First-principles data

DFT (r2SCAN) run on Cu2Ge in P4/nmm, neutral Ge_{i} defect, 24-atom host supercell finished: largest displacement magnitude among host-lattice atoms = 2.100 Å
DFT (LDA) run on Cs2NaLiTeSe in I212121 finished: mixing enthalpy with respect to P-4m2 Cs2NaLiTe2 and P-4m2 Cs2NaLiSe2 = 11.61 meV per atom, directionally averaged hole effective mass (harmonic mean) = 0.837 m_0
r2SCAN+D4 run on Ba4SrAu2O8 in I4/mmm, La_{Ba} defect, 1 in every 12 substituted (remark: doubtful: it includes the strain energy of another functional's geometry) finished: ΔE_sub = -1.6 eV
r2SCAN+rVV10 run on CaCoSb2 in P4/nmm, (101)-oriented surface, 7.8 Å thick layer finished: magnetization M = 0.6 μ_B/atom
DFT (r2SCAN) run on MoMnFeGa in F-43m finished: calculated band gap = 0.0 eV
DFT (PBEsol) run on Sc2Pt4AlSi in Amm2 finished: mean atomic volume = 16 Å³/atom
DFT (PBEsol) run on K2CuNiF6 in I4/mmm, Pb_{Cu} defect, 1 in every 4 substituted (remark: doubtful) finished: net spin magnetisation per cell = 5 μ_B, largest local magnetic moment (spin contribution) = 1.473 μ_B
hybrid DFT (HSE06) run on Au8In in C2/m, (100)-oriented surface, 4.3 Å thick layer (remark: doubtful) finished: vacuum work function = 4.9 eV
HISS run on KAsF6 in C2/m, (010)-oriented surface, 15.4 Å thick layer finished: E_vac − E_CBM = 2.7 eV
DFT (r2SCAN) run on Mg3Sc4Al in P4/mmm, (110)-oriented surface, 4.9 Å thick layer (remark: doubtful) finished: density of states within about 0.2 eV of the Fermi energy = 1.178 states/eV per atom
hybrid DFT (HSE06) run on Si7Ge3Sn4 in P1 finished: calculated energy gap between occupied and unoccupied states = 0.067 eV
hybrid DFT (HSE06) run on Hf3Ge2 in P4/mbm, Co substituting for Hf (4-fold site), 1 in 18 finished: density of states within about 0.4 eV of the Fermi energy = 0.413 states/eV per atom, electron spin polarization in an energy window around EF = -0.46 %, net spin magnetisation per cell = 1.866 μ_B, largest local magnetic moment (spin contribution) = 2.081 μ_B